compound, case, method, remark, ¹⁷O quadrupolar coupling constant C_Q [MHz]
InGaZnO4 (amorphous), "O atom (bonded to 2 In, 1 Ga and 1 Zn; 2.75 Å from the defect) at an O vacancy holding one H (charge +1; as H on metal; the missing O was bonded to 2 In and 1 Ga; nearest metals Ga at 1.9 Å, In at 2.1 Å, In at 2.7 Å, In at 3.5 Å and In at 3.6 Å)", LAK on r2SCAN geometries, such values missed their lab check; a learned potential made the glass, 2.29